DFT results

* Cl-covered Si(001)-2×1, band of the symmetric Si-Cl stretch of Cl bonded to Si (mixed with the Ge-Si stretch of Si bonded to three Cl and Ge; one mode per cell) at the reacting site after the step SiCl2(g) + Cl* → SiCl3* (at a surface Ge atom next to Ge), 2.4 nm² cell: DFT (PBEsol) (remark: the product may have lower forms) wave number (harmonic) 498 cm-1
* monoclinic HfO₂, vacant O site paired with a C atom occupying an O lattice site, O sites: CN = 4 to Hf, d_avg = 2.20 Å, and CN = 3 to Hf, d_avg = 2.08 Å, M = 1 μB (q = -1), 0 μB (q = -2), metastable at q = -2: r2SCAN meta-GGA (remark: such energies were too low in their lab check) vertical electron photoionization energy of the defect in charge state -2 1.29 eV
* wurtzite AlN (P63mc), Ge on Al's site next to Y on Al's site, charge 0, spin 1/2, about C1 symmetry: PBEsol on HSE06 geometries (remark: this charge is never the stable one) combined contribution of all aluminum atoms to the net spin magnetisation 0.17 electrons, combined contribution of all germanium atoms to the net spin magnetisation 0.24 electrons, combined contribution of all nitrogen atoms to the net spin magnetisation 0.48 electrons, combined contribution of all yttrium atoms to the net spin magnetisation 0.10 electrons
* a-InZnO (In:Zn = 1:5), O atom (bonded to 1 In and 3 Zn at 1.95 to 2.21 Å), pristine, quenched model 4: HSE06 on r2SCAN geometries (remark: such values missed their lab check; a learned potential made the glass) NQCC C_Q for ¹⁷O 2.88 MHz
* GaN, interstitial Al atom, in the q = +1 charge state: HSE06 hybrid DFT (remark: rough, as an atom is too loosely held to be harmonic) k_stretch(Al–N) for the 3 nearest N atoms 7.6 eV/Å², spring constant along the line from aluminum to the 4th closest nitrogen atom 2.8 eV/Å², radial force constant of the shortest Al–Ga pair 14.7 eV/Å²
* SiO₂(101) (α-cristobalite, 4.9 single silanols/nm²), band of the C-H stretch of CH bonded to two C and Hf (5 modes per cell) at the reacting site before the step O-Hf(C5H5)(NMe2)(OH)* + H2O → O-Hf(C5H5)(OH)2* + HNMe2 (earlier: HfCp(NMe2)3 binds at O-H and loses NMe2 as HNMe2, then H2O replaces the grafted group's NMe2 with OH, releasing HNMe2), slab model with a cell area of 1.6 nm²: DFT (PBEsol) mean bond length ⟨r⟩ of the stretching bonds 1.092 Å
* N2H4 adsorbed on Rh(111) precovered with 1.3 hfac per nm², 1.57 nm² cell, hfac: hexafluoroacetylacetonate: rev-vdW-DF2 minimum adsorbate–surface N–Rh distance 2.11 Å, longest N-H bond length in the adsorbate 1.04 Å, d(N–N) in the adsorbate 1.47 Å
* the reaction H2O* → OH* + H* on Ir(211) precovered with 1.6 hfac per nm², 1.82 nm² cell, hfac: hexafluoroacetylacetonate: optB88-vdW//rev-vdW-DF2 (remark: the same calculation in rev-vdW-DF2 missed its lab check on clean surfaces' barriers; any barrier to entering the layer is left out) Ea,app (from the gas-phase reactant) -0.13 eV
* (001)-oriented monoclinic HfO₂ on amorphous SiO₂, Hf atom (bonded to 6 O at 2.07 to 2.53 Å and 1 Hf at 3.24 Å; 1.7 Å from the defect's centre; 1.4 Å into the monoclinic HfO2 from the interface) at an O vacancy (charge 0; 0.7 Å into the monoclinic HfO2 from the interface) in a stack: r2SCAN ΔSCF on HSE06 geometries (remark: atoms' shifts narrowly missed their lab check; one small model of the interface; the frozen core made Hf's shifts 21% too large in test molecules) Hf 4f core-electron binding energy (CEBE) minus its mean inside the monoclinic HfO₂ without the defect -0.67 eV
* 4H-SiC, vacant C site paired with a Sc atom occupying a Si lattice site, 4H polytype, charge 0, spin 1/2, on the hexagonal site of C and the quasi-cubic site of Si, about Cs symmetry, nucleus: Si with 4 C at 1.88 to 1.89 Å, 6.28 Å from the atom with the most spin, mean of 2 alike: HSE06 hybrid DFT Voronoi atomic spin population ρ 0.009 electrons, integrated s spin density inside the atomic PAW sphere 0.002 electrons, site-projected net spin of p character (PAW sphere) 0.003 electrons, d contribution to the site's PAW-sphere spin magnetisation 0.001 electrons
* SiMe3(NMe2) adsorbed on fluorinated anatase TiO2(001), with 4.7 terminal F per nm², molecularly adsorbed at 0.78 per nm²: r2SCAN+rVV10 (remark: the real surface's reconstruction is left out) total Bader charge summed over the adsorbate atoms, net of nuclear charge 0.20 e, vacuum level shift upon adsorption -1.21 eV
* SiHCl2 adsorbed on Co/Si-terminated CoSi(100) precovered with 0.6 iPr-dad per nm², 1.56 nm² cell, iPr-dad: 1,4-diisopropyl-1,4-diazabutadiene: RPBE//rev-vdW-DF2 (remark: the same calculation in rev-vdW-DF2 missed its lab check on clean surfaces; the clean surface's cell may differ in width) shift in adsorption energy vs. the clean surface (positive if weaker) 0.10 eV
* hydroxylated m-ZrO₂(1̄11) with 4.5 bridging OH/nm², band of the bend of OH bonded to Hf and two Zr (the higher in wavenumber of 2 such; one mode per cell) at the reacting site before the step O-H* + O-HfCl3* → (O)2HfCl2* + HCl (earlier: HfCl4 binds at O-H and loses Cl as HCl), slab model with a cell area of 1.3 nm²: r2SCAN+rVV10 (remark: not checked against measurements) infrared intensity per cell for polarization perpendicular to the surface 39 km/mol
* the reaction SiH3Cl* → SiH3* + Cl* on Si-terminated PtSi(011) (axes b < a < c) precovered with 5.1 F per nm², 1.58 nm² cell: harmonic transition-state theory on RPBE//rev-vdW-DF2 (remark: the surface itself rearranges; the layer rearranges into a higher form than its reference, and a lower one may exist) log10 of the site-normalized backward rate constant in s⁻¹ at unit coverages, 300 °C 0.1
* MoS₂ (P6₃/mmc), polytype 2H, tensile axis [101̄0], other σij = 0: HSE06 on r2SCAN+rVV10 geometries (remark: the same calculation in r2SCAN+rVV10 missed its lab check) ideal tensile strength, estimated at r2SCAN+rVV10's peak strain 26.5 GPa
* pristine Ru(0001), band of the C-H stretch of CH bonded to two C and Ru (the lower in wavenumber of 2 such; one mode per cell) at the reacting site after the step Cu(acac)2 → Cu(acac)* + acac*, slab model with a cell area of 1.0 nm²: r2SCAN+rVV10 (remark: the product may have lower forms) mean bond length ⟨r⟩ of the stretching bonds 1.091 Å, longitudinal Cartesian force constant between the bonded atoms 30.3 eV/Å²